Computed values

rutile GeO2 [P42/mnm], S dopant on an O site, neutral, defect concentration 1 × 10²⁰ cm⁻³ by PBEsol (partly with r2SCAN force constants) + T-matrix and Boltzmann transport (remark: the same calculation in r2SCAN missed its lab check) → average phonon-defect scattering rate at 1.5 THz due to the mass difference only 0.0096 ns⁻¹, average phonon-defect scattering rate at 2 THz due to the mass difference only 0.030 ns⁻¹, average phonon-defect scattering rate at 3 THz due to the mass difference only 0.16 ns⁻¹, average phonon-defect scattering rate at 4 THz due to the mass difference only 0.53 ns⁻¹, average phonon-defect scattering rate at 6 THz due to the mass difference only 17 ns⁻¹, average phonon-defect scattering rate at 8 THz due to the mass difference only 18 ns⁻¹